compound & symmetry & functional & result & expt. \\
\hline
Au15Ba2Pd2 & R-3m & r²SCAN & L* (CIELAB colour) 80; CIE a* 1; CIELAB b* 9; chroma C* 9 & - \\
ScRh3 & P63/mmc & r²SCAN & absorptive part of the interband relative permittivity at 3 eV 18; absorptive part of the interband relative permittivity at 5 eV 9.3 & - \\
RbCeAgS3 & Cmcm & r2SCAN+rVV10 & main component Vzz of the EFG tensor at Rb 2.10 ×10²¹ V/m²; quadrupole asymmetry parameter for rubidium 0.02; abs(CQ) for Rb 6.77 MHz; position of the highest-frequency peak in the rubidium NQR spectrum 3.39 MHz; main component Vzz of the EFG tensor at Ag -3.72 ×10²¹ V/m²; quadrupole asymmetry parameter for silver 0.41 & - \\
CsGaH4 & Pnma & r2SCAN shifted to the HSE06 gap & long-wavelength refractive index 1.63; ε∞ 2.65; 589 nm refractive index 1.66; birefringence in the long-wavelength limit 0.009; optical birefringence at 589 nm 0.010; V-number 33 & - \\
Ca3Ge3Mn2O12 & I41/a & r2SCAN+U & crystallographic density Dx 4.53 g cm⁻³ & Ca3Ge3Mn2O12 (garnet, Ia-3d): density = 4.54 g/cm³ (X-ray density) \\
Hf3Pd2CuAl3 & P-62m & r²SCAN & atomic volume 16.9 Å³/atom & - \\
Cl5CuGeTl2 & Cmc21 & r2SCAN+rVV10 & calculated band gap Eg 1.56 eV & - \\
Al3Ba3Ga2 & P63/mmc & r²SCAN & maximum ρλ over the transport axes 31.7 ×10⁻¹⁶ Ω m² & - \\
Br4F2K2V & I4/mmm & HSE06 & calculated band gap Eg 2.50 eV & - \\
Cl6Cs2NiPb & Fm-3m & r2SCAN+U+rVV10 & hull distance 21 meV/atom; crystallographic density Dx 4.30 g cm⁻³; E_form (SOC) -1.638 eV/atom & - \\
Br6Li2NaV & R3 & r2SCAN+U+rVV10 & atomic volume 24.5 Å³/atom & - \\
Ca3CrN3 & Cmcm & r²SCAN & G 55.4 GPa; elastic modulus 139 GPa; Poisson's coefficient ν 0.25; crystallographic density Dx 3.30 g cm⁻³; bulk modulus −V(∂P/∂V) 93.4 GPa; universal anisotropy index A^U 0.08 & - \\
PtScYZn & F-43m & r²SCAN & 400–700 nm absorption cross section per volume of a sphere in water in the small-particle limit 26 μm²/μm³; 700–1350 nm absorption cross section per volume of a sphere in water in the small-particle limit 7.6 μm²/μm³ & - \\
AuTm2 & Pnma & r²SCAN & DOS(EF) 0.71 per eV per atom & - \\
Cu2K2S4U & C2/m & r²SCAN & average QTAIM charge of K 0.82 e; average QTAIM charge of Cu 0.46 e; average QTAIM charge of U 2.04 e; average QTAIM charge of S -1.15 e & - \\
Cr4InMnS8 & F-43m & r²SCAN & Drude plasma energy ħΩ_p 2.02 eV; rms Fermi velocity ⟨v_F²⟩^(1/2) 2.95 ×10⁵ m/s; resistivity–mean free path product (ρλ) 36.9 ×10⁻¹⁶ Ω m²; current spin polarization 53 % & - \\